{"compound": "LiCa2NS", "space_group": "P4/mmm", "method": "DFT-r2SCAN", "electron effective mass [electron masses]": 0.46}
{"compound": "triclinic Ti6O7", "space_group": "P-1", "method": "DFT-HSE06", "theoretical band gap [eV]": 0.00}
{"compound": "monoclinic Rb2CaCeO4", "space_group": "P2/m", "method": "DFT-r2SCAN", "electrons per atom (filled shells, Rb 4p)": 5.9, "band centre from the valence band top (filled shells, Rb 4p) [eV]": -10.21, "electrons per atom (filled shells, Ce 5d)": 1.5, "band centre from the valence band top (filled shells, Ce 5d) [eV]": -1.95, "electrons per atom (filled shells, Ce 4f)": 0.9, "band centre from the valence band top (filled shells, Ce 4f) [eV]": -0.77}
{"compound": "tetragonal HfFePt2", "space_group": "P4/mmm", "method": "DFT-r2SCAN", "shear modulus [GPa]": 97.8, "Young's modulus [GPa]": 253, "Poisson ratio": 0.29, "density [g/cm³]": 16.8, "hydrostatic bulk modulus [GPa]": 204, "universal anisotropy index": 0.60}
{"compound": "monoclinic SrRhZn11", "space_group": "C2/m", "method": "DFT-r2SCAN", "bulk modulus [GPa]": 83}
{"compound": "CaNiPuS3", "space_group": "Cmcm", "method": "DFT-r2SCAN", "theoretical band gap with spin-orbit coupling [eV]": 0.00}
{"compound": "tetragonal LiCa2Pt4Si3", "space_group": "P-4m2", "method": "DFT-r2SCAN", "reflectance (450 nm) [%]": 46, "reflectance (550 nm) [%]": 51, "reflectance (633 nm) [%]": 57, "reflectance (650 nm) [%]": 57}
{"compound": "tetragonal SrLa2Se4", "space_group": "I-42d", "method": "r2SCAN+rVV10", "electrons per atom (filled shells, La 5d)": 1.8, "electrons per atom (filled shells, La 4f)": 0.2, "band centre from the valence band top (filled shells, La 4f) [eV]": -1.19, "electrons per atom (filled shells, Se 4p)": 4.8, "band centre from the valence band top (filled shells, Se 4p) [eV]": -1.78}